First-principles data

a shorted capacitor of tetragonal (P4mm) BaTiO3 (001) between Pt(001) electrodes, 17 cation planes thick, ending in TiO2, fcc Pt strained to fit the film, abrupt single-domain model, with Al in place of all the outermost cations at its top interface, polarized toward the top interface, reached by spontaneous reversal from the opposite polarity, planes counted from the interface that the polarization points away from
functional: r2SCAN+rVV10
remark: not checked against measurements
density of states at the Fermi level in cation plane 13: 0.038 per eV per cation
density of states at the Fermi level in cation plane 14: 0.00092 per eV per cation
density of states at the Fermi level in cation plane 15: 0.088 per eV per cation
density of states at the Fermi level in cation plane 16: 0.013 per eV per cation
density of states at the Fermi level in cation plane 17: 0.0023 per eV per cation